- amorphous HfO2 with 6.7 OH/nm², reaction O-[C3H9Si]* + MoO2Cl2 → O-MoOCl2(O[C3H9Si])* at a full inhibitor layer of (dimethylamino)trimethylsilane (bound by SiMe3(NMe2) + H* → SiC3H9* + C2H7N; 2.5 per nm²), less one molecule per cell,, 1.19 nm² cell, gas at 10 Pa: transition-state theory on optB88-vdW//r²SCAN+rVV10 (remark: not checked against measurements; one patch of a glass that a learned potential made; with estimated vibrations) lg(r_net / s⁻¹) per site, competing pathways excluded, T = 250 °C -7.2, lg(r_net / s⁻¹) per site, competing pathways excluded, T = 400 °C -5.9, lg(r_net / s⁻¹) per site, competing pathways excluded, T = 550 °C -5.5